Relaxed structures from a DFT study of these cases:
- an N vacancy with added 2 H near the interface of Si3N4 on Si(001)
- an N vacancy near the interface of Si3N4 on Si(001)

They can include metastable forms and reference structures, such as a clean host or a free molecule. Learned potentials proposed many of the starting structures, and made any amorphous part.

A periodic cell (H20N71Si163, charge +3), relaxed in r2SCAN:
254
Lattice="11.5491 0 0 0 11.5491 0 0.5542 0.4135 28.1478" pbc="T T T"
N 6.802 3.554 0.016
N 11.361 5.047 0.073
Si 6.588 8.985 0.08
N 6.567 10.677 0.093
H 0.112 5.978 0.34
N 4.149 0.242 0.538
N 4.035 3.891 0.502
Si 9.698 0.464 0.732
Si 9.93 4.525 1.033
Si 9.736 8.466 0.967
Si 2.463 3.458 1.186
Si 2.543 11.516 1.226
Si 5.636 3.799 1.272
Si 2.812 7.736 1.308
Si 5.637 11.442 1.396
Si 5.209 7.845 1.54
Si 9.967 2.333 2.224
Si 2.122 5.684 2.347
Si 9.755 6.392 2.379
Si 5.882 5.826 2.524
Si 9.628 10.221 2.45
Si 5.993 1.914 2.602
Si 2.161 9.64 2.565
Si 2.252 1.783 2.712
Si 5.714 9.7 2.912
Si 8.036 2.158 3.737
Si 0.177 6.058 3.7
Si 0.194 2.136 3.799
Si 7.866 6.057 3.784
Si 0.095 9.901 3.752
Si 3.96 5.781 3.893
Si 7.825 9.862 3.933
Si 4.134 1.931 4.061
Si 3.838 9.742 4.209
Si 0.174 4.109 5.105
Si 7.927 4.082 5.118
Si 0.155 7.939 5.128
Si 0.159 0.22 5.203
Si 7.893 0.268 5.229
Si 7.848 7.904 5.235
Si 4.039 3.931 5.3
Si 3.942 7.713 5.315
Si 3.999 0.121 5.495
Si 9.824 4.064 6.516
Si 9.803 7.87 6.547
Si 9.804 0.18 6.605
Si 2.054 4.035 6.559
Si 6.014 4.035 6.557
Si 5.925 7.848 6.593
Si 2.01 7.856 6.603
Si 2.008 0.203 6.691
Si 6.008 0.189 6.682
Si 9.807 2.156 7.912
Si 2.045 5.94 7.949
Si 9.807 5.958 7.927
Si 2.033 2.158 7.981
Si 5.973 2.151 7.975
Si 5.964 5.939 7.95
Si 2.058 9.77 7.974
Si 5.964 9.761 7.973
Si 9.8 9.771 7.952
Si 4.003 2.16 9.287
Si 7.905 2.157 9.31
Si 11.68 2.156 9.342
Si 11.703 5.939 9.328
Si 4.002 5.964 9.274
Si 7.883 5.957 9.303
Si 7.878 9.745 9.336
Si 4.01 9.779 9.301
Si 11.708 9.749 9.35
Si 4.008 0.192 10.587
Si 7.887 0.19 10.595
Si 11.707 0.182 10.617
Si 3.994 4.077 10.669
Si 7.878 4.075 10.704
Si 11.707 4.067 10.731
Si 7.869 7.825 10.733
Si 11.718 7.821 10.74
Si 4.008 7.851 10.691
Si 2.093 0.213 11.946
Si 5.944 0.227 11.909
Si 5.913 4.093 12.028
Si 9.793 11.679 11.96
Si 2.103 4.087 12.081
Si 9.792 4.078 12.084
Si 2.11 7.836 12.11
Si 5.914 7.836 12.088
Si 9.79 7.792 12.105
Si 2.128 2.113 13.339
Si 5.879 2.133 13.293
Si 9.797 2.066 13.26
Si 9.799 9.769 13.349
Si 2.067 9.862 13.313
Si 5.979 9.876 13.265
Si 5.88 5.919 13.544
Si 2.128 5.934 13.585
Si 9.798 5.924 13.586
Si 7.843 2.012 14.52
Si 4.042 10.022 14.546
Si 11.714 2.04 14.591
Si 7.866 9.743 14.668
Si 11.713 9.797 14.71
Si 4.017 2.195 14.759
Si 7.806 5.852 14.91
Si 11.757 5.941 14.979
Si 4.019 5.939 15.084
Si 7.851 11.716 15.928
Si 4.125 8.223 15.95
Si 11.65 11.745 16.021
Si 4.013 0.285 16.091
Si 7.845 3.74 16.062
Si 11.68 3.812 16.098
Si 7.786 7.87 16.138
Si 11.855 7.994 16.237
Si 3.967 3.817 16.524
H 9.623 9.803 17.173
Si 9.688 0.673 17.29
Si 9.757 3.139 17.275
Si 9.761 8.308 17.294
Si 2.013 0.272 17.381
Si 5.916 8.517 17.435
Si 2.376 8.704 17.379
Si 6.01 11.665 17.359
Si 6.129 3.2 17.599
Si 1.79 3.349 17.707
N 6.062 10.112 18.183
N 2.157 10.287 18.255
N 6.215 1.518 18.465
N 1.672 1.681 18.502
N 2.786 7.469 18.566
N 5.675 7.345 18.71
H 6.398 6.634 18.754
N 9.732 3.969 18.9
N 6.583 4.298 18.95
N 1.298 4.562 18.943
H 11.584 7.28 18.942
H 6.839 10.079 18.854
N 3.974 5.096 19.436
Si 4.198 6.838 19.373
Si 9.972 11.139 19.395
N 11.196 9.898 19.47
Si 1.368 7.432 19.555
Si 9.889 8.693 19.601
Si 8.159 4.059 19.67
Si 11.289 4.258 19.72
Si 1.314 10.209 19.782
Si 0.813 1.394 20.048
H 4.077 2.255 20.027
Si 5.299 4.275 20.144
N 8.803 10.053 20.123
Si 6.348 1.578 20.194
Si 2.415 4.983 20.244
N 10.714 0.834 20.272
H 10.104 1.639 20.328
N 4.851 2.578 20.62
N 0.431 2.937 20.637
N 1.714 8.815 20.571
N 7.631 2.626 20.669
N 1.738 6.42 20.833
H 4.067 10.056 20.815
N 1.722 11.622 20.821
N 9.33 7.727 20.98
H 6.226 8.599 20.986
N 8.333 5.026 21.12
N 10.915 5.073 21.243
N 4.223 7.158 21.167
N 5.927 0.483 21.479
Si 2.669 7.791 21.513
H 6.54 5.551 21.6
Si 8.414 9.18 21.575
N 5.735 4.932 21.68
Si 9.577 6.132 21.674
N 6.693 9.137 21.718
N 3.037 4.47 21.811
N 4.037 10.167 21.833
Si 11.144 3.494 21.985
Si 8.181 3.561 21.991
Si 4.666 1.527 22.206
Si 4.322 5.734 22.216
Si 2.821 11.39 22.198
Si 5.732 10.445 22.258
N 9.675 2.847 22.422
H 11.64 8.6 22.41
H 11.042 11.552 22.762
N 11.344 7.849 23.027
Si 2.048 4.155 23.136
N 2.454 8.055 23.106
N 0.693 3.159 23.212
N 9.027 9.497 23.214
N 9.319 6.35 23.432
N 8.185 0.887 23.814
N 5.336 1.993 23.772
N 7.878 3.743 23.781
Si 9.87 8.047 23.831
N 2.172 10.825 23.784
N 10.903 11.562 23.774
Si 9.106 2.301 23.913
N 4.335 5.989 23.939
Si 1.169 7.306 23.871
N 1.551 5.653 24.012
N 6.033 10.759 23.965
H 6.931 3.554 24.124
H 4.468 7.892 24.245
Si 9.248 11.03 24.155
Si 2.685 9.191 24.336
Si 6.534 0.81 24.411
N 3.009 3.646 24.43
Si 8.468 5.368 24.576
N 4.312 8.771 24.731
Si 0.837 11.513 24.73
Si 11.948 2.703 24.809
Si 2.982 5.334 24.918
Si 4.366 2.802 25.036
N 7.108 6.283 24.956
N 10.257 2.49 25.087
Si 5.556 5.654 25.078
H 11.965 4.933 25.197
N 1.415 8.297 25.299
Si 5.568 9.729 25.303
N 1.275 1.484 25.505
N 10.112 8.369 25.545
N 5.204 4.128 25.769
N 8.825 10.828 25.824
N 11.935 4.139 25.869
N 6.559 1.008 26.13
N 9.128 4.807 26.073
N 11.973 10.643 26.086
Si 11.697 8.971 26.247
N 3.889 1.722 26.271
N 7 8.836 26.269
Si 10.271 3.614 26.351
Si 8.834 9.22 26.351
Si 6.817 7.092 26.516
N 4.744 10.582 26.494
N 2.836 5.432 26.61
N 5.255 6.487 26.625
Si 2.29 1.704 26.939
Si 8.002 0.405 26.992
Si 5.02 0.637 26.977
H 4.067 10.033 27.009
Si 4.486 5.049 27.145
Si 1.439 4.6 27.229
H 10.574 3.169 27.699
N 7.875 6.599 27.717
N 9.049 1.398 27.788
Si 8.584 5.068 27.761
Si 11.999 11.049 27.778
N 2.042 3.175 27.91
H 2.995 8.334 28.02
N 11.612 9.231 27.997
N 2.028 11.875 27.971
H 7.679 2.995 28.091
H 8.443 7.327 28.138
N 8.86 9.031 28.056

A periodic cell (H20N71Si163, charge +1), relaxed in r2SCAN:
254
Lattice="11.5491 0 0 0 11.5491 0 0.5542 0.4135 28.1478" pbc="T T T"
N 6.86 3.514 0.019
N 11.39 5.026 0.067
Si 6.568 8.935 0.069
N 6.554 10.624 0.124
H 0.093 5.99 0.251
N 4.037 3.927 0.476
N 4.155 0.18 0.586
Si 9.708 0.442 0.809
Si 9.93 4.533 0.974
Si 9.712 8.447 1.003
Si 2.475 3.459 1.158
Si 5.647 3.785 1.214
Si 2.811 7.722 1.328
Si 2.546 11.505 1.257
Si 5.647 11.396 1.424
Si 5.206 7.818 1.553
Si 9.974 2.356 2.219
Si 2.119 5.662 2.343
Si 9.762 6.365 2.376
Si 5.885 5.794 2.509
Si 9.624 10.197 2.497
Si 5.994 1.906 2.577
Si 2.158 9.626 2.588
Si 2.269 1.8 2.712
Si 5.719 9.662 2.939
Si 8.037 2.158 3.722
Si 0.179 6.05 3.699
Si 0.202 2.143 3.792
Si 7.868 6.043 3.774
Si 0.095 9.881 3.774
Si 3.962 5.767 3.884
Si 7.821 9.844 3.965
Si 4.148 1.929 4.057
Si 3.838 9.73 4.224
Si 0.179 4.107 5.108
Si 7.925 4.074 5.115
Si 0.16 7.922 5.14
Si 0.162 0.222 5.196
Si 7.889 0.271 5.227
Si 7.85 7.881 5.243
Si 4.042 3.926 5.299
Si 3.946 7.695 5.316
Si 4.002 0.121 5.493
Si 9.824 4.062 6.511
Si 9.805 0.182 6.598
Si 2.058 4.034 6.56
Si 6.015 4.035 6.555
Si 2.016 7.848 6.607
Si 5.925 7.84 6.595
Si 9.805 7.861 6.551
Si 2.01 0.205 6.686
Si 6.008 0.191 6.682
Si 9.807 2.156 7.909
Si 9.808 5.952 7.929
Si 9.8 9.772 7.944
Si 2.033 2.158 7.98
Si 5.97 2.154 7.973
Si 2.049 5.936 7.954
Si 5.962 5.936 7.952
Si 2.061 9.77 7.968
Si 5.965 9.76 7.967
Si 4.002 2.165 9.286
Si 7.904 2.161 9.304
Si 11.679 2.16 9.34
Si 11.705 5.942 9.328
Si 4.003 5.967 9.278
Si 7.882 5.959 9.299
Si 7.877 9.749 9.328
Si 4.012 9.784 9.297
Si 11.71 9.753 9.342
Si 4.009 0.197 10.584
Si 7.883 0.196 10.586
Si 11.707 0.185 10.613
Si 3.994 4.082 10.67
Si 7.876 4.079 10.697
Si 11.708 4.073 10.729
Si 7.865 7.831 10.724
Si 11.717 7.828 10.735
Si 4.009 7.859 10.688
Si 2.094 0.223 11.942
Si 5.944 0.238 11.905
Si 9.787 11.686 11.949
Si 5.914 4.1 12.024
Si 2.104 4.097 12.079
Si 9.788 4.09 12.073
Si 2.11 7.847 12.105
Si 5.915 7.846 12.086
Si 9.784 7.801 12.093
Si 9.795 2.078 13.241
Si 2.133 2.124 13.335
Si 5.882 2.143 13.291
Si 9.78 9.776 13.338
Si 2.068 9.874 13.309
Si 5.979 9.888 13.262
Si 5.88 5.928 13.538
Si 2.13 5.948 13.581
Si 9.787 5.937 13.574
Si 7.852 2.032 14.511
Si 4.045 10.035 14.543
Si 11.709 2.059 14.572
Si 7.857 9.757 14.677
Si 11.697 9.808 14.684
Si 4.021 2.221 14.757
Si 7.801 5.863 14.908
Si 11.746 5.956 14.958
Si 4.024 5.946 15.081
Si 4.136 8.231 15.942
Si 7.86 11.744 15.922
Si 11.624 11.757 15.988
Si 4.031 0.306 16.078
Si 7.848 3.754 16.055
Si 11.669 3.833 16.074
Si 7.763 7.878 16.145
Si 11.829 8.01 16.209
Si 3.983 3.842 16.532
H 9.596 9.824 17.125
Si 2 0.278 17.311
Si 9.693 0.719 17.291
Si 9.76 3.18 17.284
Si 9.74 8.335 17.281
Si 2.36 8.7 17.329
Si 6.03 11.725 17.37
Si 5.903 8.556 17.457
Si 6.152 3.227 17.615
Si 1.783 3.393 17.672
N 6.084 10.16 18.157
N 2.159 10.284 18.183
N 1.655 1.694 18.422
N 6.248 1.56 18.461
N 2.739 7.513 18.546
H 6.353 6.728 18.844
N 5.637 7.446 18.773
N 9.736 3.993 18.894
N 6.609 4.383 18.901
N 1.283 4.581 18.906
H 11.546 7.292 18.864
H 6.829 10.129 18.862
N 3.945 5.195 19.38
Si 4.143 6.923 19.407
N 11.197 9.912 19.359
Si 9.988 11.174 19.391
Si 1.313 7.431 19.512
Si 9.882 8.718 19.588
Si 8.15 4.094 19.682
Si 11.282 4.271 19.74
Si 1.303 10.158 19.69
H 4.081 2.385 19.835
Si 0.801 1.431 19.961
Si 5.285 4.367 20.081
N 8.842 10.091 20.125
Si 6.269 1.69 20.242
Si 2.404 4.989 20.228
H 2.764 11.788 20.18
N 10.786 0.782 20.329
N 4.83 2.711 20.446
N 0.494 2.95 20.6
N 1.63 8.805 20.574
N 1.857 11.639 20.636
H 10.196 1.51 20.734
N 7.611 2.69 20.674
N 1.632 6.396 20.78
H 6.301 8.875 20.825
N 9.367 7.763 20.97
N 8.364 5.064 21.104
N 4.083 7.21 21.196
N 10.936 5.054 21.273
N 5.778 0.608 21.505
N 5.708 5.051 21.597
H 6.558 5.606 21.597
Si 2.476 7.704 21.551
Si 8.45 9.224 21.595
Si 9.602 6.151 21.685
N 6.735 9.258 21.666
N 3.031 4.529 21.783
Si 11.273 3.468 22.026
Si 8.27 3.59 22.002
H 4.142 9.053 21.988
N 4.156 10.068 21.989
Si 4.273 5.742 22.2
N 9.775 2.743 22.309
Si 5.793 10.565 22.272
Si 4.424 1.591 22.374
Si 3.035 11.229 22.504
H 11.606 8.814 22.588
Si 2.648 3.193 22.794
H 11.054 11.544 22.818
N 0.909 2.989 23.143
N 11.317 7.978 23.083
N 2.404 8.053 23.154
N 8.999 9.526 23.243
N 9.304 6.409 23.421
N 8.011 3.789 23.707
N 10.922 11.483 23.827
N 8.222 0.931 23.854
N 5.299 1.909 23.885
Si 9.128 2.389 23.868
N 4.244 5.935 23.916
Si 9.825 8.069 23.862
N 2.155 10.741 23.921
Si 1.088 7.4 23.971
N 6.133 10.764 24
N 1.357 5.764 24.091
Si 9.24 11.064 24.195
H 4.482 7.849 24.309
N 3.071 3.544 24.41
Si 2.694 9.135 24.444
Si 6.574 0.843 24.46
Si 8.414 5.308 24.488
H 0.618 5.242 24.562
Si 0.515 2.734 24.788
Si 2.835 5.217 24.765
N 4.339 8.749 24.761
Si 0.814 11.508 24.814
N 7.062 6.274 24.891
N 10.34 2.516 24.989
Si 5.514 5.616 25.032
Si 4.439 2.786 25.129
Si 5.598 9.738 25.298
N 1.409 8.354 25.398
N 1.319 1.459 25.531
N 10.101 8.374 25.583
N 5.25 4.122 25.808
N 11.989 4.06 25.874
N 8.818 10.823 25.865
N 9.144 4.847 26.004
N 6.581 1.001 26.196
Si 10.348 3.688 26.214
N 11.901 10.675 26.175
N 6.999 8.82 26.291
Si 11.664 8.999 26.312
N 3.915 1.74 26.382
Si 8.825 9.213 26.379
N 2.825 5.348 26.502
Si 6.793 7.055 26.454
N 4.75 10.582 26.488
N 5.216 6.502 26.577
Si 5.037 0.622 27.017
Si 2.294 1.705 26.978
H 4.083 10.019 27.002
Si 8.004 11.927 27.041
Si 4.452 5.059 27.088
Si 1.424 4.57 27.159
H 10.306 3.203 27.59
Si 8.604 5.047 27.675
N 7.83 6.558 27.68
N 9.041 1.319 27.898
Si 11.994 11.053 27.856
N 2.044 3.18 27.952
H 2.992 8.33 28.043
N 2.026 11.87 28.02
H 7.748 2.958 28.117
H 8.411 7.285 28.085
N 8.847 8.991 28.086
N 11.605 9.222 28.066

A periodic cell (H20N71Si163, charge +1), relaxed in r2SCAN:
254
Lattice="11.5491 0 0 0 11.5491 0 0.5542 0.4135 28.1478" pbc="T T T"
N 6.856 3.549 0.03
Si 6.568 8.967 0.037
N 11.386 5.051 0.1
N 6.532 10.657 0.075
H 0.112 6.003 0.31
N 4.041 3.951 0.488
N 4.148 0.193 0.558
Si 9.694 0.482 0.764
Si 9.918 4.571 0.998
Si 9.728 8.495 0.962
Si 2.479 3.477 1.162
Si 5.646 3.81 1.23
Si 2.539 11.522 1.237
Si 2.814 7.737 1.321
Si 5.643 11.419 1.396
Si 5.213 7.843 1.534
Si 9.958 2.375 2.214
Si 2.123 5.68 2.349
Si 9.767 6.413 2.377
Si 5.887 5.824 2.513
Si 9.634 10.23 2.472
Si 5.986 1.919 2.576
Si 2.158 9.644 2.575
Si 2.264 1.809 2.706
Si 5.724 9.687 2.917
Si 8.029 2.168 3.724
Si 0.18 6.069 3.703
Si 0.194 2.151 3.784
Si 7.872 6.068 3.775
Si 0.096 9.895 3.766
Si 3.965 5.786 3.889
Si 7.829 9.86 3.945
Si 4.141 1.937 4.057
Si 3.844 9.745 4.209
Si 0.175 4.116 5.105
Si 7.923 4.089 5.113
Si 0.16 7.938 5.143
Si 0.16 0.232 5.196
Si 7.888 0.278 5.225
Si 7.849 7.902 5.243
Si 4.041 3.937 5.299
Si 3.945 7.714 5.317
Si 4 0.127 5.493
Si 9.821 4.066 6.513
Si 9.803 0.186 6.601
Si 2.055 4.039 6.56
Si 6.014 4.041 6.559
Si 2.015 7.858 6.613
Si 5.924 7.851 6.6
Si 9.803 7.869 6.555
Si 2.007 0.208 6.689
Si 6.007 0.192 6.684
Si 9.803 2.158 7.913
Si 9.804 5.956 7.933
Si 2.031 2.161 7.984
Si 5.97 2.155 7.977
Si 2.045 5.94 7.958
Si 5.96 5.941 7.958
Si 2.056 9.775 7.979
Si 5.961 9.765 7.978
Si 9.796 9.776 7.953
Si 4.001 2.162 9.292
Si 7.902 2.157 9.313
Si 11.676 2.156 9.346
Si 11.7 5.938 9.337
Si 4 5.963 9.286
Si 7.88 5.956 9.31
Si 7.874 9.747 9.341
Si 4.008 9.782 9.31
Si 11.703 9.752 9.355
Si 4.004 0.195 10.596
Si 7.88 0.192 10.6
Si 11.699 0.183 10.627
Si 3.99 4.075 10.68
Si 7.873 4.073 10.71
Si 11.701 4.065 10.741
Si 7.863 7.826 10.739
Si 11.71 7.822 10.748
Si 4.003 7.852 10.701
Si 5.94 0.228 11.92
Si 2.087 0.213 11.955
Si 5.91 4.089 12.039
Si 9.781 11.679 11.97
Si 2.098 4.082 12.091
Si 9.782 4.074 12.094
Si 2.103 7.834 12.12
Si 5.91 7.834 12.1
Si 9.781 7.79 12.115
Si 5.873 2.131 13.31
Si 9.779 2.063 13.275
Si 2.063 9.862 13.323
Si 5.976 9.876 13.276
Si 2.118 2.109 13.353
Si 9.784 9.768 13.361
Si 2.12 5.929 13.595
Si 5.875 5.914 13.557
Si 9.785 5.919 13.597
Si 7.83 2.01 14.549
Si 11.698 2.038 14.601
Si 4.04 10.018 14.558
Si 7.854 9.741 14.691
Si 11.703 9.796 14.712
Si 4.008 2.195 14.772
Si 7.796 5.844 14.932
Si 11.744 5.931 14.987
Si 4.012 5.925 15.095
Si 4.13 8.21 15.951
Si 7.843 11.713 15.958
Si 11.635 11.741 16.029
Si 4.015 0.282 16.102
Si 7.821 3.734 16.097
Si 11.652 3.803 16.111
Si 7.78 7.864 16.161
Si 11.846 7.99 16.23
Si 3.948 3.809 16.547
H 9.622 9.804 17.148
Si 9.684 0.67 17.317
Si 9.735 3.134 17.311
Si 9.761 8.314 17.304
Si 2.007 0.261 17.377
Si 2.376 8.682 17.367
Si 6.002 11.662 17.398
Si 5.902 8.495 17.462
Si 6.1 3.189 17.639
Si 1.761 3.344 17.719
N 6.046 10.095 18.196
N 2.16 10.265 18.226
N 6.192 1.522 18.495
N 1.662 1.666 18.492
N 2.77 7.426 18.531
N 5.635 7.305 18.709
H 6.385 6.631 18.817
N 9.706 3.941 18.93
N 1.25 4.554 18.933
H 11.575 7.307 18.898
H 6.777 10.066 18.918
N 6.53 4.262 18.994
N 3.923 5.036 19.436
Si 4.16 6.781 19.38
Si 9.981 11.139 19.431
Si 1.356 7.42 19.524
N 11.215 9.904 19.453
Si 9.914 8.694 19.611
Si 8.124 4.047 19.721
Si 11.264 4.227 19.76
Si 1.339 10.197 19.772
H 4.104 2.07 20.045
Si 0.835 1.377 20.066
N 8.825 10.035 20.142
Si 6.38 1.562 20.244
Si 5.23 4.201 20.196
N 10.741 0.823 20.297
Si 2.357 4.949 20.272
H 10.139 1.601 20.542
N 1.742 8.796 20.542
N 4.817 2.42 20.698
N 7.616 2.657 20.724
N 0.503 2.93 20.662
N 1.666 6.401 20.804
N 1.768 11.598 20.79
H 4.082 9.662 20.888
N 9.376 7.716 20.966
N 8.329 5.047 21.129
H 6.228 8.401 21.106
N 4.157 7.13 21.158
N 10.918 5.044 21.271
N 6.492 11.803 21.358
Si 2.586 7.716 21.527
H 6.536 5.441 21.636
Si 8.428 9.132 21.588
N 5.67 4.905 21.689
Si 9.591 6.129 21.692
N 4.172 10.203 21.739
H 7.418 0.421 21.764
N 2.998 4.527 21.834
N 6.723 8.989 21.774
Si 11.234 3.478 22.052
Si 8.248 3.588 22.051
Si 2.919 11.339 22.146
Si 4.269 5.715 22.23
Si 5.824 10.396 22.219
Si 4.149 1.77 22.423
N 9.751 2.766 22.364
H 11.597 8.818 22.522
H 11.047 11.588 22.761
Si 2.517 3.295 22.912
N 11.331 7.995 23.051
N 2.446 8.077 23.112
N 0.825 3.078 23.222
N 9.006 9.531 23.218
N 9.314 6.407 23.428
N 2.211 10.846 23.749
N 8.196 0.938 23.814
N 5.238 1.939 23.809
N 7.979 3.798 23.752
Si 9.844 8.08 23.843
N 10.927 11.534 23.773
Si 9.102 2.401 23.915
N 4.238 5.969 23.937
Si 1.122 7.464 23.935
N 6.088 10.766 23.926
N 1.356 5.828 24.139
H 4.479 7.885 24.232
Si 9.254 11.077 24.153
Si 2.729 9.243 24.321
Si 6.523 0.846 24.386
N 3.037 3.622 24.488
Si 8.409 5.328 24.507
H 0.604 5.316 24.596
N 4.35 8.786 24.684
Si 0.862 11.549 24.72
Si 12 2.758 24.849
Si 2.828 5.298 24.824
N 7.059 6.302 24.893
Si 5.513 5.646 25.043
N 10.287 2.514 25.068
Si 4.425 2.827 25.127
N 1.445 8.466 25.319
Si 5.597 9.752 25.259
N 1.332 1.495 25.502
N 10.125 8.409 25.557
N 5.248 4.15 25.818
N 8.827 10.852 25.826
N 11.952 4.09 25.919
N 9.127 4.884 26.028
N 6.556 1.001 26.123
N 11.931 10.736 26.103
Si 10.312 3.717 26.268
N 7.005 8.851 26.263
Si 11.693 9.063 26.251
Si 8.842 9.243 26.349
N 3.918 1.755 26.358
Si 6.794 7.091 26.45
N 4.737 10.59 26.447
N 2.816 5.414 26.555
N 5.219 6.533 26.584
H 4.053 10.026 26.936
Si 7.99 0.405 26.99
Si 5.03 0.624 26.987
Si 2.298 1.736 26.956
Si 4.452 5.094 27.108
Si 1.414 4.601 27.184
H 10.274 3.25 27.648
Si 8.592 5.092 27.698
N 7.822 6.604 27.688
Si 11.99 11.108 27.792
N 9.008 1.349 27.868
N 2.058 3.204 27.944
H 2.985 8.336 28.038
N 11.605 9.289 28.006
N 2.022 11.903 27.997
H 7.746 2.993 28.116
H 8.413 7.33 28.08
N 8.852 9.034 28.057
